Within transition-state theory on HSE06-D3(BJ)//r2SCAN+rVV10, the reaction O-H* + Ru(tmm)(CO)3 → O-Ru(CO)3(tmm·H)* (Ru(tmm)(CO)3 = tricarbonyl(trimethylenemethane)ruthenium) at a full inhibitor layer of benzotriazole (bound by benzotriazole + OH* → C6H4N3* + H2O; 2.1 per nm²), less one molecule per cell, on amorphous SiO2 film surface with an areal OH density of 4.1/nm² (1.45 nm² cell, gas at 10 Pa) (remark: not checked against measurements; a lower path may exist; one patch of a glass that a learned potential made; the reference layer relaxed to a lower form; the slab has a lower form; with estimated vibrations) is found to have a Arrhenius activation energy of the reaction from the adsorbed state (250 °C) of 1.63 eV, a log10 of the rate constant of the reaction from the adsorbed state in s⁻¹ (250 °C) of -2.7, a log10 of the reverse rate constant in s⁻¹ (250 °C) of -1.1 and a log10 of the forward rate per site in s⁻¹, ignoring the reverse reaction (250 °C) of -9.6.
Within transition-state theory on optB88-vdW//r2SCAN+rVV10, the reaction N-H* + Ru(dmpd)2 → N-Ru(dmpd)* + Hdmpd (Ru(dmpd)2 = bis(2,4-dimethylpentadienyl)ruthenium) at a full inhibitor layer of acetic acid (bound by AcOH + NH2* → C2H3O2* + NH3; 4.3 per nm²) on a-Si3N4 slab terminated by NH2 (4.3 nm⁻²) and NH (4.3 nm⁻²) (1.16 nm² cell, gas at 10 Pa) (remark: not checked against measurements; a higher saddle may lie on the way; a spectator ligand has slipped on or left its metal; its edge-sharing tetrahedra may be unusually reactive; one patch of a glass that a learned potential made; the slab has a lower form; with estimated vibrations) is found to have a Arrhenius activation energy of the reaction from the adsorbed state (250 °C) of 3.36 eV, a log10 of the rate constant of the reaction from the adsorbed state in s⁻¹ (250 °C) of -19.5, a log10 of the reverse rate constant in s⁻¹ (250 °C) of 8.7 and a log10 of the reaction probability per collision (250 °C) of -29.6.
Within transition-state theory on r2SCAN+rVV10, the reaction Mo(NtBu)2(NMe2)2 → Mo(NtBu)2(NMe2)* + NMe2* (Mo(NtBu)2(NMe2)2 = bis(tert-butylimido)bis(dimethylamido)molybdenum) at a full inhibitor layer of butanethiol (bound by BuSH → C4H9* + S* + ½ H2; 2.7 per nm²), less one molecule per cell, on bare W(110) surface (1.48 nm² cell, gas at 10 Pa) (remark: not checked against measurements; with estimated vibrations) is found to have a Arrhenius activation energy of the reaction from the adsorbed state (250 °C) of 0.37 eV, a log10 of the prefactor of the reaction from the adsorbed state in s⁻¹ (250 °C) of 9.3, a log10 of the rate constant of the reaction from the adsorbed state in s⁻¹ (250 °C) of 5.8, a log10 of the reverse rate constant in s⁻¹ (250 °C) of 11.8 and a log10 of the forward rate per site in s⁻¹, ignoring the reverse reaction (250 °C) of -0.5.
The reaction Hf(MeCp)2Me(OMe) → C14H19HfO* + H* (by C-H scission; Hf(MeCp)2Me(OMe) = methoxo(methyl)bis(methylcyclopentadienyl)hafnium) at a full inhibitor layer of (dimethylamino)trimethylsilane (bound by SiMe3(NMe2) → SiC5H14N* + ½ H2; 1.9 per nm²) on bare Ru(0001) surface (1.57 nm² cell, gas at 10 Pa) was studied in transition-state theory on optB88-vdW//r2SCAN+rVV10 (remark: not checked against measurements; an unconfirmed saddle; the inhibitors move aside, over an unknown barrier; with estimated vibrations), where its Arrhenius activation energy of the reaction from the adsorbed state (250 °C) equals 0.83 eV, its log10 of the rate constant of the reaction from the adsorbed state in s⁻¹ (250 °C) equals 2.5, its log10 of the reverse rate constant in s⁻¹ (250 °C) equals 9.9 and its log10 of the reaction probability per collision (250 °C) equals -9.1.
The reaction [C5H7O2]* + HfCp2Me2 → Me* + [C5H7O2]Hf(C5H5)2Me* (HfCp2Me2 = bis(cyclopentadienyl)dimethylhafnium) at a full inhibitor layer of acetylacetone (enol) (bound by Hacac + OH* → C5H7O2* + H2O; 3.3 per nm²) on amorphous HfO2 film surface with an areal OH density of 6.7/nm² (1.19 nm² cell, gas at 10 Pa) was studied in transition-state theory on optB88-vdW//r2SCAN+rVV10 (remark: not checked against measurements; a higher saddle may lie on the way; an unconfirmed saddle; one patch of a glass that a learned potential made; with estimated vibrations), where its Arrhenius activation energy of the reaction from the adsorbed state (250 °C) equals 1.74 eV, its log10 of the rate constant of the reaction from the adsorbed state in s⁻¹ (250 °C) equals -5.5 and its log10 of the forward rate per site in s⁻¹, ignoring the reverse reaction (250 °C) equals -12.1.
The reaction MoOCl4 → MoOCl3* + Cl* on bare Cu(111) surface (0.88 nm² cell, gas at 10 Pa) was studied in transition-state theory on r2SCAN+rVV10 (remark: this method missed its lab check on sticking probabilities), where its Arrhenius activation energy of the reaction from the adsorbed state (250 °C) equals 0.26 eV, its log10 of the prefactor of the reaction from the adsorbed state in s⁻¹ (250 °C) equals 12.9, its log10 of the rate constant of the reaction from the adsorbed state in s⁻¹ (250 °C) equals 10.3, its log10 of the reverse rate constant in s⁻¹ (250 °C) equals 8.1 and its log10 of the forward rate per site in s⁻¹, ignoring the reverse reaction (250 °C) equals 4.2.
Within transition-state theory on r2SCAN+rVV10, the reaction O-H* + MoCl5 → O-MoCl4* + HCl at a full inhibitor layer of dichlorodimethylsilane (bound by SiMe2Cl2 + H* → SiC2H6Cl* + HCl; 3.6 per nm²), less one molecule per cell, on amorphous Al2O3 with 7.2 OH per nm² (1.11 nm² cell, gas at 10 Pa) (remark: not checked against measurements; one patch of a glass that a learned potential made; the slab has a lower form; with estimated vibrations) is found to have a Arrhenius activation energy of the reaction from the adsorbed state (400 °C) of 1.04 eV, a log10 of the prefactor of the reaction from the adsorbed state in s⁻¹ (400 °C) of 11.7, a log10 of the rate constant of the reaction from the adsorbed state in s⁻¹ (400 °C) of 3.9, a log10 of the reverse rate constant in s⁻¹ (400 °C) of 10.8 and a log10 of the reaction probability per collision (400 °C) of -8.9.